Calculations on tetragonal CuPtMg2 (P4/mmm, tetragonal) with DFT (r2SCAN) yield an ε″ (interband, 0.5 eV) of 54, an ε″ (interband, 0.75 eV) of 40, an ε″ (interband, 1 eV) of 36, an ε″ (interband, 1.25 eV) of 30, an ε″ (interband, 1.5 eV) of 17 and an ε″ (interband, 2 eV) of 13.